Task: estimate the GGA-PBEsol result for antiperovskite Er$_{3}$InC in Pm$\bar{3}$m (remark: not the ground state; doubtful).
Answer: density of states within about 0.2 eV of the Fermi level 3.049 states/eV per atom

Task: estimate the r²SCAN result for Ti$_{3}$NbCN$_{3}$ in P4mm.
Answer: density of states within about 0.2 eV of the Fermi level 0.389 states/eV per atom